DFT results

* the reaction H2* + F* → HF* + H* on Ir(211) precovered with 14.6 F per nm², 1.09 nm² cell: RPBE//rev-vdW-DF2 (remark: an adsorbed state may be short-lived; the layer rearranges into a lower form than its reference; the layer has a lower arrangement that the search missed; the layer rearranges into a higher form than its reference, and a lower one may exist) transition-state energy relative to the separately adsorbed products 2.18 eV
* amorphous Ga-Zn-O with Ga:Zn = 1:1, Zn atom (bonded to 4 O; 3.70 Å from the defect) at interstitial H (charge -1; as H on metal; nearest metals Zn at 1.6 Å, Zn at 2.0 Å, Zn at 3.2 Å, Ga at 3.2 Å and Zn at 3.5 Å): DFT (r2SCAN) (remark: not checked against measurements; a learned potential made the glass; usually not the lowest form at this charge; without the cell's charged background, about 0.2 eV higher per unit of positive charge; with the core hole its sign may differ) initial-state chemical shift of the Zn 1s binding energy from its mean in the defect-free film -0.29 eV, defect-induced initial-state shift in the Zn 1s binding energy of the same atom 0.01 eV
* step SiI₂N(CH₃)₂* → N(CH₃)₂* + SiI₂* on the tetragonal polymorph of MoSi₂, (110) facet, Mo/Si-terminated: harmonic transition-state theory on r2SCAN+rVV10//rev-vdW-DF2 (remark: the same calculation in rev-vdW-DF2 missed its lab check on barriers; the barrier may be far too high, as the path may not begin at the reactant's lowest pose) log10 of the site-normalized backward rate constant in s⁻¹ at unit coverages, 300 °C 4.6
* initially bare monoclinic HfO2(-111), then modified (O replaced by 2 Cl: 0.8 per nm²), recoil ejection of HfCl from the surface, kick along the outward normal to the group HfCl as a whole with ligands that it shared with its neighbours, which has 5 Hf-O, 1 Hf-Cl and 1 Cl-Hf bonds to the surface and whose Hf lies 1.77 Å below the highest atom, 1.31 nm² cell at 0 K: DFT (r2SCAN) mean hafnium-oxygen bond length to the surface before the kick 2.12 Å, initial length of the Hf–Cl bond to the surface 2.96 Å, initial length of the Cl–Hf bond to the surface 2.67 Å, Hf-Cl bond length within the group before the kick 2.56 Å, initial net Bader charge of the group 1.92 e, pre-kick Bader charge of the kicked Hf 2.61 e
* HF-mediated Hf–O bond scission in the HfO₂ model cluster Hf(OH)₃-OHf(OH)₃ in water, plus 2 explicit H2O, etchant conc. 1 M, route beginning with attachment of the incoming group to the metal: ωB97M-V/SMD//B3LYP-D4 (remark: this method missed its lab check; the metal has fewer neighbors than in many solids, so may react far more easily than its film; the metal may hold too few waters; ωB97M-V's barriers on metals are below measured ones; forms with a further bridge, which can be much lower, were left out) Gibbs free energy of activation ΔG‡ at 25 °C for the greatest climb from the reactants or any previously reached minimum 53.6 kJ mol⁻¹, lg(k/s⁻¹) per bond from Eyring theory at 25 °C and c(etchant) = 1 mol/L 3.4
* amorphous In-Zn oxide (In:Zn = 2:1), In atom (with a share of the trapped electrons; neighbours O at 2.14, 2.15 and 2.22 Å; nearest metal Zn at 2.69 Å; 3.23 Å from the defect) at an O vacancy holding one H (charge -1; as H on metal; the missing O was bonded to 2 In and 2 Zn; nearest metals Zn at 2.1 Å, Zn at 2.2 Å, In at 2.5 Å, In at 2.5 Å and In at 3.2 Å): LAK ΔSCF on r2SCAN geometries (remark: not checked against measurements; a learned potential made the glass; the structure isn't a minimum in HSE06; it may ionize in a larger cell; metals trap two of the electrons, and in HSE06 such forms are almost never as stable as charge +1; includes a lasting rearrangement of the glass; without the cell's charged background, about 0.2 eV higher per unit of positive charge) In 3d chemical shift in binding energy, referenced to the average of all In sites in the defect-free film -0.21 eV
* interstitial Si near the interface of HfO2/SiO2 on Si(001), 2.2 Å into the amorphous SiO2 from interface 2, the first interface of SiO2 with HfO2, bonded to 4 O at charge +2, bonded to 2 O at charge 0: HISS (remark: one site in one model; one charge is only metastable; includes a wider rearrangement of the stack; the defect moves or rebonds away from this site; not converged with the cell's size; its depth differs with its charge; the same calculation in HSE06 missed its lab check) trap energy E_T − E_V for the +2/+1 transition, referenced to the Si valence band 1.44 eV
* gas-phase formation of Ni(CH₂CHCH₂)Br and CH₃CHCH₂ from Ni(CH₂CHCH₂)₂ and HBr by protonolysis: transition-state theory with Eckart tunneling on ωB97M-V//ωB97X-D3(BJ) (remark: this method missed its lab check on rates) base-10 logarithm of the high-pressure-limit probability of reaction per collision at 100 °C -7.6, base-10 logarithm of the high-pressure-limit probability of reaction per collision at 200 °C -6.8, base-10 logarithm of the high-pressure-limit probability of reaction per collision at 300 °C -6.2, base-10 logarithm of the high-pressure-limit probability of reaction per collision at 400 °C -5.8
* amorphous Ga-Zn-O with Ga:Zn = 1:5, hydroxyl's O at an O vacancy holding two H (charge +2): HSE06 on r2SCAN geometries (remark: such values missed their lab check; a learned potential made the glass; some sites include a lasting rearrangement of the glass) mean magnitude of the ¹⁷O quadrupolar coupling constant C_Q over 7 sites 6.17 MHz, minimum absolute nuclear quadrupole coupling constant C_Q of oxygen-17 among 7 sites 5.09 MHz, largest absolute ¹⁷O quadrupole coupling constant C_Q among 7 sites 6.97 MHz, ¹⁷O NQCC (C_Q) magnitude scatter (1σ, N = 7 sites) 0.66 MHz
* hydroxylated rutile SnO2(110), with 4.7 terminal OH and 4.7 bridging OH per nm², O atom (in CH3O3S; bonded to S, and to Sn of the surface) of the adsorbed product of the step OH* + MeSO3H → O3SMe* + H2O, coverage 0.78 per nm²: r2SCAN+rVV10 (remark: the product may have lower forms) bonded O–S distance 1.50 Å, O–Sn bond length to the surface 2.07 Å, perpendicular height above the outermost heavy atom of the adsorbate-free substrate 0.1 Å
* amorphous In-Ga-Zn-O (In:Ga:Zn = 5:1:3), In atom (bonded to 5 O; to 6 O without the defect; 3.08 Å from the defect) at interstitial H (charge +1; as a hydroxyl; nearest metals Zn at 2.3 Å, Zn at 2.4 Å, Zn at 2.6 Å, In at 2.8 Å and Zn at 3.0 Å): HSE06 on r2SCAN geometries (remark: such values missed their lab check, which had only other elements; a learned potential made the glass) quadrupole coupling constant C_Q of ¹¹⁵In -244 MHz
* one Cs atom on free-standing monolayer 1T-HfS2 with one S vacancy in the upper face: rev-vdW-DF2 on r2SCAN+rVV10 geometries (remark: the same calculation in r2SCAN+rVV10 missed its lab check) E_b at the lowest-energy site, relative to the free atom (positive = bound) 2.63 eV, energy of the most strongly bound site measured from the adatom state on the pristine sheet 0.22 eV
* reactant complex of the gas-phase protolysis Rh(acac)(cod) + CH3CH(CH3)OH → Rh(CH3CH(CH3)O)(cod) + Hacac, singlet; Hacac: acetylacetone (enol), acac: acetylacetonate, cod: 1,5-cyclooctadiene: PW6B95-D3(BJ)//ωB97X-D3(BJ) (remark: not checked against measurements) 298 K enthalpy referenced to the isolated reactants -33.1 kJ mol⁻¹
* α-alumina, substitutional iridium on the aluminum site, charge +1, spin 1/2, about C3 symmetry, nucleus: O with 3 Al at 1.85 to 2.01 Å and 1 Ir at 1.97 Å, 1.97 Å from the atom with the most spin, mean of 3 alike: r2SCAN on HSE06 geometries (remark: in a test radical the isotropic part was over 25% off the all-electron value) ¹⁷O Fermi contact term -9.88 MHz, ¹⁷O dipolar hyperfine coupling T (A∥ = a_iso + 2T) -10.2 MHz
* clean titanium-terminated TiN(111) surface, etch step CHF3(g) → CHF2 (on 3 Ti) + F (on 3 Ti) (CHF3 breaking its C-F bond), A = 0.93 nm² per surface cell: r2SCAN+rVV10 (remark: not checked against measurements; r2SCAN+rVV10's magnetism here may be an artefact) E_a from the adsorbed state 0.48 eV, energy of the TS referenced to the separated reactants 0.22 eV, largest cumulative energy rise between any state and a later one on the reaction pathway 0.48 eV
* gas-phase protolysis TiCp(OH)Cl2 + H2O → TiCp(OH)2Cl + HCl: r2SCAN-D4//ωB97X-D3(BJ) (remark: the same calculation in ωB97M-V missed its lab check on transition metals' reaction enthalpies) reaction enthalpy ΔH_r (298 K) 30.7 kJ mol⁻¹
* Ti2AlC [P63/mmc], Zn migration by the vacancy mechanism, on Al's site, paired with a vacancy of Al: RPBE on r2SCAN geometries (remark: the same calculation in r2SCAN missed its lab check; diffusion in real samples may be far faster) Q with thermal equilibrium vacancies (relative to bulk Al) 3.51 eV
* wurtzite aluminum nitride [P6₃mc, hexagonal], complex of substitutional carbon on the nitrogen site and substitutional titanium on the aluminum site, charge +1, spin 1/2, about C3v symmetry, nucleus: Ti with 3 N at 1.92 Å and 1 C at 1.97 Å, part of the defect, 1.97 Å from the atom with the most spin: DD-PBE0 on HSE06 geometries (remark: not checked against measurements) C_Q(⁴⁷Ti) 37.3 MHz
* amorphous Ga-Zn-O with Ga:Zn = 5:1, O atom (neighbours Ga at 1.89 Å (which has 3 O), Ga at 1.98 Å (5 O), Ga at 2.06 Å (5 O); 3.02 Å from the defect) at an O vacancy (charge 0; the missing O was bonded to 3 Ga and 1 Zn; nearest metals Ga at 1.4 Å, Ga at 1.8 Å, Zn at 2.6 Å, Ga at 2.8 Å and Ga at 3.5 Å): LAK on r2SCAN geometries (remark: such values missed their lab check; a learned potential made the glass; includes a lasting rearrangement of the glass; the sign means little, as η is near 1) ¹⁷O QCC (C_Q) 3.78 MHz, asymmetry parameter of the nuclear quadrupole interaction 0.99
* N/Nb(110) with 13.0 N atoms nm⁻² adsorbed on the originally clean surface, removal of one surface atom as Nb(g), A = 0.92 nm² per surface cell: r2SCAN+rVV10 (remark: not checked against measurements; a rebuilt layer, which a real surface needn't reach; an upper bound) lowest-energy removal cost among the sites examined, any ligands taken off the surface 8.34 eV
* the aqueous cleavage of the Ge-O bond of GeF3-OSi(OH)3 (a cluster model of a silicate of Ge) by H2O2 (keeping its O-O bond), 3 further explicit waters, etchant at 1 mol/L, associative path: PBE0-D3(BJ)/SMD//B3LYP-D4 (remark: this method missed its lab check; the change with temperature is unreliable; counts from a minimum that may not be reached) lg(k/s⁻¹) per bond from Eyring theory at 80 °C and c(etchant) = 1 mol/L 6.5
* the aqueous equilibrium [Ru(C6H4O2)2(H2O)2]⁻ ⇌ [Ru(C6H4O2)2(OH)(H2O)]²⁻ + H⁺, ligand, in any protonation state: catecholate: ωB97M-V/C-PCM//B3LYP-D4 with no outer waters and a literature proton hydration energy (remark: the same calculation in ωB97M-V/SMD missed its lab check) dissociation constant (pKa, 25 °C) 12.6
* clean (110) surface of rutile-phase GeO₂ following HF adsorption to a coverage of 1.9 molecules/nm², removal of one surface atom as H2O(g), A = 1.07 nm² per surface cell: rev-vdW-DF2//r2SCAN+rVV10 (remark: not checked against measurements; an upper bound; sensitive to the slab's thickness) lowest-energy removal cost among the sites examined, any ligands taken off the surface 3.51 eV
* monoclinic zirconia, complex of substitutional chlorine on the oxygen site and hydrogen at an interstitial site, charge +1, spin 1/2, on the O site with 3 Zr at a mean 2.09 Å, about C1 symmetry, nucleus: Zr with 6 O at 2.11 to 2.27 Å and 1 Cl at 2.44 Å, with the most spin: hybrid DFT (HSE06) (remark: hardly checked against measurements for such a metal; this charge is never the stable one; much of the isotropic part may be the PAW potential's error; the isotropic part is numerically unsure by about 3 MHz; the orbital term is left out, and may be large; the isotropic part lacks core polarization) ⁹¹Zr Fermi contact term A_iso 83.4 MHz